Calculated properties

methylated amorphous SiO2 with 2.8 Si-CH3/nm² and 1.4 OH/nm² (model of SiOCH), reaction [CH2O3S]H* + RuO4 → [CH2O3S]ORuO2(OH)* at a full inhibitor layer of methanesulfonic acid (bound by MeSO3H + OH* → CH3SO3* + H2O; 0.7 per nm²), 1.45 nm² cell, gas at 10 Pa by transition-state theory on rev-vdW-DF2//r²SCAN+rVV10 (remark: not checked against measurements; an unconfirmed saddle; one patch of a glass that a learned potential made; the slab may have a lower form; with estimated vibrations) => common logarithm of the forward reaction rate coefficient (per second, from the adsorbed state) at 250 °C -2.2